ZrSi2 (space group Cmcm), point defect V_Si, site of multiplicity 4 and symmetry m2m, lowest such form found by r²SCAN + dilute-defect thermodynamics with r²SCAN vibrations (remark: this method missed its lab check on diffusion in compounds) => log₁₀ of the thermal-equilibrium defect concentration per lattice site at 400 °C at exact stoichiometry -8.0, log₁₀ of the thermal-equilibrium defect concentration per lattice site at 400 °C for an 0.2 at.% Si excess -10.8, log₁₀ of the thermal-equilibrium defect concentration per lattice site at 400 °C for an 0.2 at.% Zr excess -2.2
CuAl (space group C2/m), interstitial Al, in an open site, not as a dumbbell, lowest such form found, cell with β = 125° by PBEsol + dilute-defect thermodynamics with r²SCAN vibrations (remark: not checked against measurements) => log₁₀ of the thermal-equilibrium defect concentration per lattice site at 400 °C at exact stoichiometry -11.1, log₁₀ of the thermal-equilibrium defect concentration per lattice site at 400 °C for an 0.2 at.% Al excess -10.5, log₁₀ of the thermal-equilibrium defect concentration per lattice site at 400 °C for an 0.2 at.% Cu excess -11.6
Os2Al3 (space group I4/mmm), Os_Al antisite paired with an Al interstitial, lowest such form found by RPBE + dilute-defect thermodynamics with r²SCAN vibrations (remark: not checked against measurements; uses lower magnetic states in which it wasn't relaxed) => log₁₀ of the thermal-equilibrium defect concentration per lattice site at 400 °C at exact stoichiometry -43.8, log₁₀ of the thermal-equilibrium defect concentration per lattice site at 400 °C for an 0.2 at.% Al excess -48.4, log₁₀ of the thermal-equilibrium defect concentration per lattice site at 400 °C for an 0.2 at.% Os excess -39.1
OsSi (space group Pm-3m), point defect Si_i, in an open site, not as a dumbbell, lowest such form found by PBEsol + dilute-defect thermodynamics with r²SCAN vibrations (remark: not checked against measurements; uses lower magnetic states in which it wasn't relaxed) => log₁₀ of the thermal-equilibrium defect concentration per lattice site at 400 °C at exact stoichiometry -48.7, log₁₀ of the thermal-equilibrium defect concentration per lattice site at 400 °C for an 0.2 at.% Os excess -55.1, log₁₀ of the thermal-equilibrium defect concentration per lattice site at 400 °C for an 0.2 at.% Si excess -42.4
ZrAl (space group Cmcm), point defect Al_Zr by RPBE + dilute-defect thermodynamics with r²SCAN vibrations (remark: not checked against measurements) => log₁₀ of the thermal-equilibrium defect concentration per lattice site at 400 °C at exact stoichiometry -8.8, log₁₀ of the thermal-equilibrium defect concentration per lattice site at 400 °C for an 0.2 at.% Al excess -2.7, log₁₀ of the thermal-equilibrium defect concentration per lattice site at 400 °C for an 0.2 at.% Zr excess -14.9
CaSi (space group Cmcm), point defect V_Si by r²SCAN + dilute-defect thermodynamics with r²SCAN vibrations (remark: this method missed its lab check on diffusion in compounds; uses lower magnetic states in which it wasn't relaxed) => log₁₀ of the thermal-equilibrium defect concentration per lattice site at 400 °C at exact stoichiometry -10.0, log₁₀ of the thermal-equilibrium defect concentration per lattice site at 400 °C for an 0.2 at.% Ca excess -2.4, log₁₀ of the thermal-equilibrium defect concentration per lattice site at 400 °C for an 0.2 at.% Si excess -16.5
Ru2Al3 (space group I4/mmm), point defect V_Al, site of multiplicity 2 and symmetry 4/mmm by PBEsol + dilute-defect thermodynamics with r²SCAN vibrations (remark: the same calculation in r2SCAN missed its lab check on diffusion in compounds; uses lower magnetic states in which it wasn't relaxed) => log₁₀ of the thermal-equilibrium defect concentration per lattice site at 400 °C at exact stoichiometry -26.9, log₁₀ of the thermal-equilibrium defect concentration per lattice site at 400 °C for an 0.2 at.% Al excess -31.5, log₁₀ of the thermal-equilibrium defect concentration per lattice site at 400 °C for an 0.2 at.% Ru excess -22.4
ZrSi (space group Cmcm), point defect Zr_i, in an open site, not as a dumbbell, lowest such form found by PBEsol + dilute-defect thermodynamics with r²SCAN vibrations (remark: not checked against measurements) => log₁₀ of the thermal-equilibrium defect concentration per lattice site at 400 °C at exact stoichiometry -62.2, log₁₀ of the thermal-equilibrium defect concentration per lattice site at 400 °C for an 0.2 at.% Si excess -71.0, log₁₀ of the thermal-equilibrium defect concentration per lattice site at 400 °C for an 0.2 at.% Zr excess -46.9
RuSi (space group Pm-3m), Ru on Si's site by r²SCAN + dilute-defect thermodynamics with r²SCAN vibrations (remark: not checked against measurements) => log₁₀ of the thermal-equilibrium defect concentration per lattice site at 400 °C at exact stoichiometry -30.5, log₁₀ of the thermal-equilibrium defect concentration per lattice site at 400 °C for an 0.2 at.% Ru excess -29.6, log₁₀ of the thermal-equilibrium defect concentration per lattice site at 400 °C for an 0.2 at.% Si excess -31.4
Zr4Al3 (space group P6/mmm), point defect Al_i, Al-Zr dumbbell on Zr's site, oriented about ⟨120⟩ by PBEsol + dilute-defect thermodynamics with r²SCAN vibrations (remark: not checked against measurements) => log₁₀ of the thermal-equilibrium defect concentration per lattice site at 400 °C at exact stoichiometry -27.8, log₁₀ of the thermal-equilibrium defect concentration per lattice site at 400 °C for an 0.2 at.% Al excess -23.8, log₁₀ of the thermal-equilibrium defect concentration per lattice site at 400 °C for an 0.2 at.% Zr excess -31.7
Zr3Al (space group Pm-3m), point defect Zr_Al by RPBE + dilute-defect thermodynamics with r²SCAN vibrations (remark: not checked against measurements) => log₁₀ of the thermal-equilibrium defect concentration per lattice site at 400 °C at exact stoichiometry -5.2, log₁₀ of the thermal-equilibrium defect concentration per lattice site at 400 °C for an 0.2 at.% Al excess -7.6, log₁₀ of the thermal-equilibrium defect concentration per lattice site at 400 °C for an 0.2 at.% Zr excess -2.7
PtAl (space group P213), point defect V_Pt by r²SCAN + dilute-defect thermodynamics with r²SCAN vibrations (remark: this method missed its lab check on diffusion in compounds) => log₁₀ of the thermal-equilibrium defect concentration per lattice site at 400 °C at exact stoichiometry -11.0, log₁₀ of the thermal-equilibrium defect concentration per lattice site at 400 °C for an 0.2 at.% Al excess -4.3, log₁₀ of the thermal-equilibrium defect concentration per lattice site at 400 °C for an 0.2 at.% Pt excess -15.3